{"compound": "CdMnGeO₄", "space_group": "Pnma", "method": "HSE", "bulk modulus in HSE06 [GPa]": 120, "shear modulus in HSE06 [GPa]": 37, "Young's modulus in HSE06 [GPa]": 102}
{"compound": "LiV₂O₃", "space_group": "C2/m", "method": "r2SCAN+U", "density [g/cm³]": 4.76, "energy above competing phases [meV/atom]": -7, "states at Fermi level [per eV per atom]": 0.22}